Calculated properties

a mean-field microkinetic model on rev-vdW-DF2 (worse than guessing on published processes) gives thermal ALD of NiSi on Ni/Si-terminated NiSi(010) (axes b < a < c) from NiCl2, then SiH2I2 (doses: 10 Pa for 2 s then 100 Pa for 10 s, with 5 s purges) (remark: this model missed its lab check; growth may be false or begin too cold, as the functionals may put it too far downhill; growth from the precursor alone may be false; some by-products' volatility is assumed; saturation is unsure, as dense layers rebuild the surface; by-products leave only because the model's crowding weakens their binding; unlimited, CVD-like growth from an endless supply of gas, off the film's composition; the amount may depend on the film's assumed reach) a net Ni gain per ALD cycle at a substrate temperature of 400 °C of 51 atoms/nm² and a net Si gain per ALD cycle at a substrate temperature of 400 °C of 100 atoms/nm².
a mean-field microkinetic model on r2SCAN+rVV10//rev-vdW-DF2 (worse than guessing on published processes) predicts that the thermal (non-plasma) ALD of Ni on Ni(111), a NiCp(NO) half-cycle followed by a N2H4 half-cycle (doses: 10 Pa for 2 s then 100 Pa for 10 s, with 5 s purges) (remark: this model missed its lab check; the model has no sink for the precursor's carbon, so any that stays limits growth; saturation is unsure, as dense layers rebuild the surface; no growth of Ni, with solid C favoured; that may be false, as this functional puts deposition too far uphill) has a net Ni gain per ALD cycle at a substrate temperature of 100 °C of 0.0068 atoms/nm² and a net Ni gain per ALD cycle at a substrate temperature of 200 °C of 0.014 atoms/nm².